triclinic Sr3H2(BH4)2F2 [P-1] by r²SCANh => ΔH_f -1.2 eV atom⁻¹